DFT results

We ran rev-vdW-DF2 on the elementary step Ni(CH₂CHCH₂)₂(ads) → Ni(CH₂CHCH₂)(CH₂CCH₂)(ads) + H(ads) on N(CH₃)₂-precovered (2.9 nm⁻²) δ-Ni₂Si(100) with Ni termination, indexed in the b < a < c setting (1.05 nm² of surface per periodic cell) (remark: this method missed its lab check on clean surfaces' barriers; the layer rearranges into a higher form than its reference, and a lower one may exist; an adsorbed state may be short-lived) and found that its activation barrier from the adsorbed reactant is 0.88 eV.

We ran r²SCAN+rVV10 on the ligand transfer F* + AlCl(CH3)2 → Cl* + AlF(CH3)2, which hands Cl to a top Hf atom (originally bonded to 6 F) on HfF₄(1̄11) slab (simulation cell with a 1.78 nm² cross-section parallel to the surface) (remark: not checked against measurements) and found that its adsorption energy before reaction (negative if bound) is -1.75 eV, its reaction energy (from the separated reactants to the separated products) is -0.01 eV, its reaction energy (from the separated reactants to the adsorbed products, before desorption) is -1.74 eV and its desorption energy of the gaseous product is 1.73 eV.

We ran HSE06 on a Li substitutional on Al next to a N monovacancy (LiAl–VN) in w-aluminum nitride (charge -2, spin 1/2, about Cs symmetry, nucleus: N with 4 Al at 1.88 to 1.92 Å, 1.92 Å from the atom with the most spin, mean of 2 alike) and found that its net p spin on the atom (in its PAW sphere) is 0.015 electrons.

We ran r²SCAN+rVV10 on the band of the Ge-H stretch of GeH bonded to Ge and two Si (one mode per cell) at the reacting site after the step Ge2H6(g) → Ge2H5* + H* (at the two atoms of one dimer (bare Ge and bare Ge)) on Si(001)-2×1 surface without adsorbates (cell covering 2.4 square nanometres) (remark: not checked against measurements; the product may have lower forms) and found that its infrared intensity (per cell, field normal to the surface) is 16 km/mol.